DFT results

Task: estimate the RPBE on r²SCAN+rVV10 geometries result for an m-phase (P21/c) Hf₀.₅Zr₀.₅O₂(001) capacitor with Ir(110) top and bottom electrodes shorted together (8 cation planes thick, ordered alloy, clamped to the polar phase's lattice, twofold axis a along the polar phase's long axis, fcc Ir strained to fit the film, abrupt single-domain model) (remark: not checked against measurements).
Answer: out-of-plane E-field magnitude inside the film 0.0 MV/cm

Q: What does LDA on r²SCAN+rVV10 geometries give for a parallel-plate capacitor of wurtzite-type Ga₀.₆₇Sc₀.₃₃N(0001) with both Mo(110) plates grounded (8 cation layers, ordered zigzag-chain alloy, bcc Mo electrodes lattice-matched to the film, monodomain) (remark: not checked against measurements; the electrode is strained by up to 5.2%; an interface reacted)?
A: The out-of-plane electric field in the film (negative when opposite to the polarization) is 0.5 MV/cm.

Task: estimate the LDA on r²SCAN+rVV10 geometries result for a capacitor at V = 0 (film: wurtzite Ga₀.₆₇Sc₀.₃₃N (0001), both electrodes: IrAl (001) with Al termination) (8 cation layers thick, ordered alloy with zigzag minority-cation chains, CsCl-type IrAl strained to match the film, abrupt interfaces, single domain) (remark: not checked against measurements).
Answer: out-of-plane electric field in the film (negative when opposite to the polarization) 6.2 MV/cm

Q: What does LDA on r²SCAN+rVV10 geometries give for a shorted capacitor of wurtzite Al0.67Sc0.33N (0001) on Ti-ended TiN(111) and under W(110) (8 cation planes thick, ordered alloy with zigzag chains of the rarer cation, rock-salt TiN and bcc W strained to fit the film, abrupt single-domain model, polarized away from the top interface) (remark: not checked against measurements; the bottom electrode is strained by up to 5.6%)?
A: The out-of-plane electric field in the film (negative when opposite to the polarization) is 3.9 MV/cm.

Task: estimate the r²SCAN+rVV10 result for a short-circuited MoN(0001)/HfO₂(001)/MoN(0001) capacitor with a polar Pca2_1 film and Mo-terminated electrodes (monodomain ferroelectric 8 cation layers thick, NiAs-phase MoN strained to be commensurate with it, sharp interfaces, zero of polarization at cubic fluorite) (remark: not checked against measurements; the electrode is strained by up to 5.7%).
Answer: out-of-plane electric field in the film (negative when opposite to the polarization) 3.6 MV/cm

Q: What does LDA on r²SCAN+rVV10 geometries give for a tetragonal-phase (P4mm) BaTiO₃ (001) capacitor with a SrO-ended SrRuO₃(001) lower electrode and a SrO-ended SrVO₃(001) upper electrode, shorted (17 cation planes thick, ending in TiO2, cubic perovskite SrRuO3 and cubic perovskite SrVO3 strained to fit the film, abrupt single-domain model, polarized away from the top interface, reached by spontaneous reversal from the opposite polarity) (remark: not checked against measurements; sensitive to spin; a band edge is near the Fermi level in r2SCAN+rVV10, so carriers may spill into the film)?
A: The out-of-plane electric field in the film (negative when opposite to the polarization) is -1.2 MV/cm.

Q: What does PBEsol on r²SCAN+rVV10 geometries give for a (001)-oriented ferroelectric PbZr₀.₅Ti₀.₅O₃ film (P4mm) sandwiched between short-circuited TiC(001) electrodes (16 cation planes thick, ending in (Zr,Ti)O2 below and PbO above, ordered alloy, rock-salt TiC strained to fit the film, abrupt single-domain model, polarized toward the top interface) (remark: not checked against measurements; the electrode is strained by up to 7.7%; carriers spilled into the film in r2SCAN+rVV10, so barriers and fields reflect a pinned band edge, not the interface)?
A: The out-of-plane electric field in the film (negative when opposite to the polarization) is -3.1 MV/cm.

Task: estimate the LDA on r²SCAN+rVV10 geometries result for a Pca2_1 Hf₀.₅Zr₀.₅O₂(111) ferroelectric capacitor with Pt(111) electrodes under short-circuit boundary conditions (6 cation planes thick, ordered alloy, fcc Pt strained to fit the film, abrupt single-domain model, polarization counted from cubic fluorite, with Si in place of all the outermost cations at its top interface, polarized toward the top interface) (remark: not checked against measurements; an electrode reconstructed; rough, as the potential in the film isn't linear).
Answer: out-of-plane electric field in the film (negative when opposite to the polarization) -2.7 MV/cm

Task: estimate the r²SCAN+rVV10 result for FE Hf₀.₅Zr₀.₅O₂(001) (Pca2_1) between Si-terminated CoSi₂(001) plates with no voltage across them (8 cation planes thick, ordered alloy, fluorite-type CoSi2 strained to fit the film, abrupt single-domain model, polarization counted from cubic fluorite, with 1/2 O removed and 1/2 F added for each outermost cation at its top interface, polarized toward the top interface) (remark: not checked against measurements; the electrode is strained by up to 5.1%).
Answer: out-of-plane electric field in the film (negative when opposite to the polarization) 1.4 MV/cm

Task: estimate the r²SCAN+rVV10 result for a (001)-oriented ferroelectric KNbO₃ film (P4mm) sandwiched between short-circuited VN(001) electrodes (16 cation planes thick, ending in NbO2 below and KO above, rock-salt VN strained to fit the film, started as one domain, polarized toward the top interface, polarity named as it started) (remark: not checked against measurements; the film split into two opposed domains, so its polarization and field are only means; carriers spilled into the film in r2SCAN+rVV10, so barriers and fields reflect a pinned band edge, not the interface; rough, as the potential in the film isn't linear).
Answer: out-of-plane electric field in the film (negative when opposite to the polarization) -1.2 MV/cm

Task: estimate the r²SCAN+rVV10 result for a shorted capacitor of tetragonal (P42/nmc) Hf0.5Zr0.5O2 (100) between O-ended RuO2(100) electrodes (8 cation planes thick, ordered alloy, clamped to the polar phase's lattice, pseudocubic indices, fourfold axis in the plane along the polar phase's long axis, rutile RuO2 strained to fit the film, abrupt single-domain model) (remark: not checked against measurements; an electrode reconstructed).
Answer: out-of-plane E-field magnitude inside the film 0.2 MV/cm

Q: What does PBEsol on r²SCAN+rVV10 geometries give for a capacitor at V = 0 (film: wurtzite Al₀.₆₇Sc₀.₃₃N (0001), both electrodes: TiN (111) with Ti termination) (8 ML (cation planes), minority cation in zigzag chains, rocksalt TiN strained in-plane to the film, sharp interfaces, single domain, interfacial metal layer of the top electrode replaced by Ta, P pointing away from the top interface) (remark: not checked against measurements; the electrode is strained by up to 5.6%; an electrode reconstructed)?
A: The out-of-plane electric field in the film (negative when opposite to the polarization) is 5.3 MV/cm.